- zuktamrurite (FeP2): PBE ρ_calc 5.088 g/cc, ⟨dNN⟩ 2.247 angstrom, a-axis lattice constant 4.976 angstrom, lattice parameter b 5.661 angstrom, unit-cell parameter c 2.730 angstrom, mean distance d_avg of the 4 nearest atoms from the P site 2.258 angstrom; vs observed: density 5.107 g/cm³ (loellingite, 298 K), a = 4.99 Å (oP6, on the paper's own axes)
- Nb1 S4 Sn1 [P2/m, no. 10], uniaxial [010] strain of -0.75%: PBE+D3(BJ) (remark: doubtful) E_strain 0.329 meV atom⁻¹